DFT results

| formula | space group | case | method | remark | E_form [eV] |
|---|---|---|---|---|---|
| Sr2Rh4PdSb3 | P-4m2 | neutral Sb vacancy (4-fold site), 30-atom cell, from the pure elements | optB88-vdW | doubtful: it includes the strain energy of another functional's geometry | 1.97 |